Calculated properties

Crystal  Space group  Case  Theory  Remark  Result
FeMnSe₂  P4̄m2  -  rev-vdW-DF2  -  density of states within about 0.2 eV of the Fermi level 0.873 states/eV per atom; mean Fermi velocity 2.357 10⁵ m/s; spin polarisation near the Fermi level 6.95 %; largest spin moment on one atom 1.649 μB; magnetocrystalline anisotropy (positive for an easy axis) 0.163 meV/atom; magnetocrystalline anisotropy per volume (positive for an easy axis) 1.444 MJ/m³
VTaCTe2  P3m1  -  HSE06+D3(BJ)  -  density of states within about 0.2 eV of the Fermi level 0.218 states/eV per atom; shear modulus (Hill average) 79.03 GPa; Young's modulus (Hill average) 185.3 GPa; elastic constant C11 264.7 GPa; elastic constant C12 64.86 GPa; elastic constant C13 29.30 GPa
Sn₂PdBa  Cmcm  -  WC  -  density of states within about 0.2 eV of the Fermi level 0.543 states/eV per atom
CaIrPd  Imma  on the lattice of CaIrNi  BLYP  -  density of states within about 0.2 eV of the Fermi level 0.589 states/eV per atom
VFeSc₂O₆  R3  -0.8% (0001) biaxial strain  rMS-RPBEl  -  density of states within about 0.2 eV of the Fermi level 1.006 states/eV per atom; spin polarisation near the Fermi level 15.31 %; largest spin moment on one atom 3.810 μB
nickel monosilicide (NiSi)  Pmmn  under +2.25% shear between [001] and [010]  N12-SX  -  density of states within about 0.2 eV of the Fermi level 0.183 states/eV per atom; mean Fermi velocity 8.009 10⁵ m/s
TaHfGe  P4/nmm  pressurized to 5 GPa  r²SCAN  -  density of states within about 0.2 eV of the Fermi level 0.321 states/eV per atom
Al₂OsB₂  P4/mbm  same cell size and shape as FeAl₂B₂  HSE  -  density of states within about 0.2 eV of the Fermi level 0.155 states/eV per atom
TlInSe  C2/m  -  DFT-LDA  -  density of states within about 0.2 eV of the Fermi level 0.231 states/eV per atom
MnLiTl₂H₆  P3̄m1  -  GGA-PBEsol  -  density of states within about 0.2 eV of the Fermi level 0.313 states/eV per atom; spin polarisation near the Fermi level -99.84 %; largest spin moment on one atom 2.050 μB; magnetocrystalline anisotropy (positive for an easy axis) 0.017 meV/atom; magnetocrystalline anisotropy per volume (positive for an easy axis) 0.236 MJ/m³; orbital moment of the most magnetic element -0.008 μB
Pt5Ag3  Amm2  -0.5% biaxial strain in the (001) plane  r²SCAN  -  density of states within about 0.2 eV of the Fermi level 0.750 states/eV per atom; energy relative to the unstrained cell 0.723 meV/atom; mean in-plane stress, positive in tension -1.465 GPa
RuOCl₂  Immm  pressurized to 6 GPa  rVV10  -  density of states within about 0.2 eV of the Fermi level 0.260 states/eV per atom; mean Fermi velocity 6.829 10⁵ m/s
OsCoYGe₂  I4̄m2  -  OFR2  -  density of states within about 0.2 eV of the Fermi level 0.437 states/eV per atom
palladium(II) hexafluoropalladate(IV) (PdF₃)  R3̄c  +3.6% (101̄0) biaxial strain  GGA-PBEsol  -  density of states within about 0.2 eV of the Fermi level 0.695 states/eV per atom; energy relative to the unstrained cell 6.662 meV/atom; mean in-plane stress, positive in tension 2.769 GPa
Hf2Ir2CoNiAl2  P-4m2  -  mBEEF  -  density of states within about 0.2 eV of the Fermi level 0.421 states/eV per atom; spin polarisation near the Fermi level 31.04 %; largest spin moment on one atom 1.446 μB
InZnY₂  Fm3̄m  -  BEEF-vdW  -  density of states within about 0.2 eV of the Fermi level 0.744 states/eV per atom; mean Fermi velocity 3.107 10⁵ m/s; energy relative to the P4/mmm structure 14.35 meV/atom
GaPtMo  Cmmm  -  GGA-PBEsol  -  density of states within about 0.2 eV of the Fermi level 0.598 states/eV per atom
rock-salt GaP  Fm-3m  -  AM05  -  density of states within about 0.2 eV of the Fermi level 0.527 states/eV per atom; mean Fermi velocity 8.344 10⁵ m/s
MnCu2TeO6  R3  +1.5% biaxial strain in the (0001) plane, other dimensions held  GGA-PBEsol  doubtful  density of states within about 0.2 eV of the Fermi level 0.401 states/eV per atom; spin polarisation near the Fermi level 60.32 %; largest spin moment on one atom 2.574 μB; energy relative to the unstrained cell 1.664 meV/atom; mean in-plane stress, positive in tension 3.327 GPa
Al₂CuTi₂  I4mm  +2% (001) biaxial strain  GGA-PBEsol  -  density of states within about 0.2 eV of the Fermi level 0.665 states/eV per atom; energy relative to the unstrained cell 5.582 meV/atom; mean in-plane stress, positive in tension 3.214 GPa
Sn₂InAg₃  P6/mmm  -  DFT-LDA  -  density of states within about 0.2 eV of the Fermi level 0.350 states/eV per atom
RuZr₆Si₂  P6̄2m  -  OFR2  -  density of states within about 0.2 eV of the Fermi level 1.086 states/eV per atom
1T-NbSe2  P-3m1  +1.5% shear strain between [0001] and [11-20]  rev-vdW-DF2  -  density of states within about 0.2 eV of the Fermi level 0.582 states/eV per atom; mean Fermi velocity 4.805 10⁵ m/s; energy relative to the unstrained cell 0.296 meV/atom; shear stress 0.303 GPa
Co₅Ru₄  I4/mmm  -  DFT-LDA  -  density of states within about 0.2 eV of the Fermi level 1.423 states/eV per atom; spin polarisation near the Fermi level -8.10 %; largest spin moment on one atom 0.427 μB